Simulation summary

Cd2HgSe3 (P21), neutral Hg vacancy, 24-atom cell; HSE06 (remark: doubtful); net spin moment of the cell: 0.500 μB; largest spin moment on one atom: 0.147 μB
CdK₂Cs₂As₂ (R-3m); PBEsol; elastic Debye temperature: 125.5 K
Mg3CrN4 (Pmn21); HISS; calculated widest gap near the Fermi level: 3.514 eV; calculated gap between filled and empty levels: 3.514 eV
MoNaF₆ (001) (Fm-3m), slab thickness = 12.6 Å; r2SCAN; magnetic moment: 0.1 μB/atom
CdBa₂P₂ (100) (Cmc2₁), slab thickness = 6.7 Å; PET-OMAD-S (machine-learned potential); surface energy: 0.8 J/m2
niobium monoxide (Pm-3m), Cl substituting for O, 1 out of 12; SevenNet-0 (machine-learned potential); substitution energy: 4.1 eV
YBaB₁₂ (P4/mmm), neutral Y self-interstitial, 28-atom host supercell, chemical potentials taken from the elemental phases; PBEsol; formation energy: 4.6 eV
TiZr₂HfN₄ (110) (P4mm), slab thickness = 9.0 Å; PBEsol; surface energy: 1.6 J/m2
Ta₂BaSe₅S (Cm); PET-MAD-S 1.6 (machine-learned potential); volume: 30 Å³/atom
AlPdSrBa (11-20) (R3m), slab thickness = 11.0 Å; LDA (remark: doubtful: it includes the strain energy of another functional's geometry); surface energy: 0.6 J/m2
Bi₅SbS₄Te₅ (Cm); rVV10; calculated band gap: 0.5 eV
L12 InPt₃ (Pm-3m); r2SCAN; density of states within about 0.2 eV of the Fermi level: 0.732 states/eV per atom; mean Fermi velocity: 4.147 10⁵ m/s
WRh3 (P63/mmc), Cu substituting for W, 1 in 6; vdW-DF2; density of states within about 0.4 eV of the Fermi level: 0.844 states/eV per atom
AlAg₆Mg (P4/mmm), neutral Ag-on-Al antisite, 32-atom host supercell, chemical potentials taken from the elemental phases; PET-OMat-S (machine-learned potential); formation energy: 0.2 eV
Nb₂TaSr₄LiO₁₂ (I4/mmm); DD-r2SCANH; calculated band gap: 4.7 eV
Al₄Ni₃Ru₃Nb₂ (P1), neutral Al-site vacancy (next to 5 Al, 1 Nb, 4 Ni and 4 Ru), 36-atom supercell; r2SCAN; density of states within about 0.4 eV of the Fermi level: 0.487 states/eV per atom
heazlewoodite (nickel subsulfide), (0001) face, slab thickness = 9.3 Å; LDA; density of states within about 0.2 eV of the Fermi level: 0.894 states/eV per atom
RhIr₂Fe (Pmm2); PBEsol (remark: not the ground state); lattice constant a: 2.675 Å; lattice constant b: 3.737 Å; lattice constant c: 5.302 Å
ε-tricobalt nitride, Al substituting for Co, 1 out of 18; r2SCAN; density of states within about 0.4 eV of the Fermi level: 0.844 states/eV per atom; spin polarisation near the Fermi level: -53.89 %; net spin moment of the cell: 19.7 μB; largest spin moment on one atom: 1.463 μB
MgRh2Al (Fm-3m); PBEsol+DMFT; largest lasting moment of a d shell in the paramagnet: 0.037 μB; largest instantaneous moment of a d shell: 1.070 μB; mass enhancement of the quasiparticles: 1.094
D019 Ti3In (P63/mmc), Co substituting for Ti, 1 in 18; r2SCAN; density of states within about 0.4 eV of the Fermi level: 0.940 states/eV per atom; spin polarisation near the Fermi level: -0.25 %; net spin moment of the cell: 4.57 μB; largest spin moment on one atom: 1.784 μB
PtPS (P2₁3); PBEsol; volume: 16 Å³/atom
IrSc₂O₆ (001) (P4₂/mnm), slab thickness = 18.7 Å; HSE06 (remark: doubtful: it includes the strain energy of another functional's geometry); surface energy: 1.7 J/m2
rhombohedral neodymium oxyfluoride (0001) (R-3m), slab thickness = 6.5 Å; HSE06; magnetic moment: 1.0 μB/atom
GaFe₃Ta₂ (10-10) (P6₃/mmc), slab thickness = 12.5 Å; HSE06 (remark: doubtful: it includes the strain energy of another functional's geometry); surface energy: 2.4 J/m2
Pt3TeS2Se3 (Cm), sheet, 1 layer; rVV10; formation energy: -0.2 eV/atom
ordered Cd₀.₄Zn₀.₆S (010) (Cm), slab thickness = 3.9 Å; r2SCAN+D3(BJ); ionization potential: 6.3 eV
Ga₆Au₆Ni₂Co (R3); PBEsol; density of states within about 0.4 eV of the Fermi level: 0.501 states/eV per atom; energy of mixing from CoAu2Ga2 and NiAu2Ga2 in the P3m1 structure: -1.150 meV/atom
In₂La₆CO (Fm-3m), Cl substituting for C, 1 out of 4; mBEEF; density of states within about 0.4 eV of the Fermi level: 0.576 states/eV per atom
ZnCo₄ (110) (I4/m), slab thickness = 11.8 Å; HISS (remark: doubtful: the cells may be in different spin or electronic states, so their differences needn't come from the stated change); magnetic moment: 1.5 μB/atom
trirutile VTa₂O₆; HSE06 (remark: not the ground state); calculated widest gap near the Fermi level: 1.487 eV; calculated gap between filled and empty levels: 1.487 eV; largest spin moment on one atom: 2.343 μB
w-boron nitride; GW (G0W0@r2SCAN); calculated widest gap near the Fermi level: 6.631 eV; calculated gap between filled and empty levels: 6.631 eV [experiment: BN (adamantine): band gap = 6.5 eV (300 K)]